Q: What does r2SCAN on r2SCAN+rVV10 geometries give for a surface Ir atom (bonded to 9 Ir, and to 2 C of the adsorbate; level with the adsorbate-free surface's top heavy atom; one of 3 alike) beside reacted Ru(EtCp)2 (split into C14H17Ru (on Ir) and H (on Ir)) on pristine iridium (111) substrate (coverage 0.98 per nm²) (remark: other products may be lower)?
A: The ground-state partial charge on Ir from Bader analysis is 0.11 e, the Bader atomic charge q(Ir) in the core-hole final state, hole charge counted is -0.06 e and the initial-state Ir 4f7/2 CLS range over like atoms (max − min) is 0.24 eV.